According to HSE06, the (110) facet of HfTiTaPd (P4mm, tetragonal) (6.8 Å thin film) (remark: doubtful: it includes the strain energy of another functional's geometry) has a surface energy per unit area of 2.13 J/m^2.

According to LDA, the (110) facet of BaMg₃ (Fm3̄m, cubic) (22.0 Å thin film) (remark: doubtful: it includes the strain energy of another functional's geometry) has a surface energy per unit area of 0.62 J/m^2.

At the HISS level, the (010) facet of Ag₅Al (Cmmm, orthorhombic) (12.1 Å thin film) (remark: doubtful: it includes the strain energy of another functional's geometry) shows a surface energy per unit area of 0.93 J/m^2.

At the MS-B86bl level, the (110) facet of Zr₄N (Cmce, orthorhombic) (8.4 Å thin film) (remark: doubtful: it includes the strain energy of another functional's geometry) shows a surface energy per unit area of 2.20 J/m^2.

At the SCAN+rVV10 level, the (100) facet of CaNiGe (P4/nmm, tetragonal) (6.2 Å thin film) (remark: doubtful: it includes the strain energy of another functional's geometry) shows a surface energy per unit area of 1.09 J/m^2.

According to HSE06, the (100) facet of Zn₂SnSiAs₄ (I4̄2m, tetragonal) (14.2 Å thin film) has a surface energy per unit area of 0.80 J/m^2.

According to MACE-MPA-0 (machine-learned potential), the (100) surface of YRh2Sn (I4/mmm) (8.9 Å film) (remark: doubtful) has a surface energy per unit area of 1.00 J/m^2.

According to PET-OMat-S (machine-learned potential), the (100) facet of Cr₃Al₄ (I4/mmm, tetragonal) (7.5 Å thin film) has a surface energy per unit area of 2.08 J/m^2.

According to SevenNet-0 (machine-learned potential), the (001) facet of YPd₄Sb₂ (P4₂/mnm, tetragonal) (8.6 Å thin film) has a surface energy per unit area of 0.92 J/m^2.

According to PBEsol+SOC, the (010) facet of europium dichloride (EuCl₂) (Pnma, orthorhombic) (8.8 Å thin film) has a surface energy per unit area of 0.22 J/m^2.

At the PET-MAD-S 1.6 (machine-learned potential) level, the (112̄0) facet of Zr₂BTe (P6₃/mmc, hexagonal) (7.2 Å thin film) shows a surface energy per unit area of 1.86 J/m^2.

At the r²SCAN level, the (100) facet of Sr₂MgZnBi₄ (I4̄m2, tetragonal) (9.1 Å thin film) shows a surface energy per unit area of 0.51 J/m^2.

According to r²SCAN, the (001) surface of LaNi4In6 (I-42m) (4.7 Å film) has a surface energy per unit area of 1.21 J/m^2.

According to LDA, the (100) facet of In₃Ga₂P₅ (C2, monoclinic) (18.0 Å thin film) (remark: doubtful: it includes the strain energy of another functional's geometry) has a surface energy per unit area of 1.24 J/m^2.

According to HSE03, the (001) surface of Ca2ScO3 (Immm) (19.7 Å film) (remark: doubtful: it includes the strain energy of another functional's geometry) has a surface energy per unit area of 0.53 J/m^2.

According to PBEsol, the (010) facet of Ti₂WCo₃Ge₃ (Amm2, orthorhombic) (20.9 Å thin film) has a surface energy per unit area of 2.56 J/m^2.